Calculated properties

Within PET-OMat-S (machine-learned potential), La3Cu4Ga4 (I-43m) is found to have an enthalpy of formation of -0.4 eV atom⁻¹.
CoPt2PdSi4 (Pm) was studied in SevenNet-l3i5 (machine-learned potential), where its bulk modulus K equals 160 GPa.
Within DFT-HSE06, KTlCl2 (R-3m) is found to have an elastic modulus C33 of 25.86 GPa, an elastic modulus C44 of 12.03 GPa, a Poisson's ratio (Voigt–Reuss–Hill average) of 0.301, a polycrystalline P-wave velocity of 2.724 km/s, a transverse wave speed cT in a polycrystalline solid of 1.454 km/s and a θD^el of 150.3 K.
Cs2AuBi (Cmcm) (+3% biaxial strain in the (100) plane, other dimensions held) was studied in M11, where its calculated band gap equals 4.7 eV.
Within DFT-r2SCAN, Al5RhPt2 (P3m1) is found to have an enthalpy of formation of -0.5 eV atom⁻¹.
HfZr3S8 (C2/m) (+1.8% shear strain between [010] and [100]) was studied in r2SCAN+D3(BJ), where its mean nearest-neighbor separation equals 2.549 Å, its shortest Hf nearest-neighbour distance equals 2.536 Å and its d_max from Hf to its first coordination shell equals 2.544 Å.
Within DFT-r2SCAN, Ni13Co2 (C2/m) is found to have an average of the 8 shortest interatomic distances from the Ni site of 2.456 Å.
Within MACE-MPA-0 (machine-learned potential), Sr3ZnO4 (Pm-3m) is found to have a lowest zone-center optical phonon frequency (negative if imaginary) of -221.4 cm-1.